Simulation summary

LaSc2N (R-3m) / MACE-MPA-0 (machine-learned potential) / B0 62 GPa
CsBe4As3 (P4/mmm) / PBEsol / B0 50 GPa
Sr3ZnO (Pm-3m) / PBEsol / B0 38 GPa
In6Se3S (Pm) / PET-OMAD-S (machine-learned potential) / B0 41 GPa
HfMo3S6Te2 (P3m1) / rVV10 / B0 50 GPa
TaW2Nb (F-43m) / PBEsol / B0 260 GPa
Be2Cd2HgS5 (R3m) / PBEsol / B0 67 GPa
chalcopyrite AgTlSe2 (I-42d) / PET-MAD-S 1.6 (machine-learned potential) / B0 47 GPa
K2PdS3 (C2/m) / PBEsol / B0 41 GPa
CaAuGaAl2 (I4mm) / PET-OMat-S (machine-learned potential) / B0 73 GPa
Hf2IrPtCu2Al2 (P-4m2) / PET-MAD-S 1.6 (machine-learned potential) / B0 161 GPa
LaCu4In (F-43m) / WC / B0 105 GPa
BaCaZn2Ag2 (P-3m1) / PBEsol / B0 42 GPa
AgZnInSeS2 (P1) / SevenNet-0+D3(BJ) (machine-learned potential) / B0 58 GPa
MoAgNi2 (I4/mmm) / PBEsol / B0 221 GPa
HgCd3Se2Te2 (Cmm2) / r2SCAN / B0 45 GPa
FrLuTe2 (P6_3/mmc) / PET-MAD-S 1.6 (machine-learned potential) / B0 27 GPa
Ca2InCuP2 (P-6m2) / PBEsol / B0 57 GPa
Sr2K2AsPO8 (Amm2) / MACE-MPA-0 (machine-learned potential) / B0 59 GPa
CuAu3Ag8 (C2/m) / PBEsol / B0 136 GPa
LaRuIrB2 (I-4m2) / HSE06 / B0 134 GPa
CaHf2Pt2 (I4/mmm) / HSE06 / B0 117 GPa
Hf2RhZn (Fm-3m) / PET-OMAD-S (machine-learned potential) / B0 148 GPa
Ba3Al2WO9 (P-3m1) / PBEsol / B0 155 GPa